DFT results

At the r2SCAN on r2SCAN+rVV10 geometries level, a surface Si atom (bonded to 4 Si; 0.8 Å below the surface's top heavy atom; one of 9 alike) of Si(111) surface with each outermost Si atom capped by one H atom shows a Bader charge of Si (ground state) of -0.06 e and a Bader charge of Si (with the core hole, counting its charge) of -1.57 e.
At the r²SCAN level, the V_{N}-H_{i} complex in β-Si3N4 (charge q = +2, host site N (CN 3, d(N–Si) = 1.73 Å)) shows a Bader charge of Si (mean over 2 atoms 1.8 Å from the defect's centre) of 2.95 e, a Bader charge of Si (one atom 2.5 Å from the defect's centre) of 2.96 e, a Bader charge of N (one atom 2.7 Å from the defect's centre) of -2.30 e, a Bader charge of N (mean over 7 atoms 2.8 Å from the defect's centre) of -2.30 e, a Bader charge of N (mean over 3 atoms 3.0 Å from the defect's centre) of -2.30 e and a Bader charge of Si (one atom 3.3 Å from the defect's centre) of 3.09 e.
At the r2SCAN on r2SCAN+rVV10 geometries level, a Si atom (in Cl4HOSi2; bonded to 3 Cl and Si) of the adsorbed product of the step O-Si(SiCl3)Cl2* + H2O → O-Si(SiCl3)Cl(OH)* + HCl (earlier: Si2Cl6 binds at O-H and loses Cl as HCl; SiCl3 = trichlorosilyl) on α-cristobalite SiO2(101) with 4.9 single silanols per nm² (coverage 0.61 per nm²) (remark: the product may have lower forms) shows a Bader charge of Si (ground state) of 2.01 e, a Bader charge of Si (with the core hole, counting its charge) of 1.35 e and an adsorbate's gain of Bader electrons with the core hole (which overstates the charge transfer) of 0.08.
At the r²SCAN level, the Ru_{Si} defect in 4H-SiC (space group P6_3mc, hexagonal) (4H polytype, charge 0, on the Si site with 4 C at 1.89 to 1.90 Å, atom: Si with 4 C at 1.88 to 1.89 Å, 3.1 Å from the defect) shows a Bader charge of Si (ground state) of 2.71 e and a change in the Bader charge of Si (from the perfect crystal) of -0.02 e.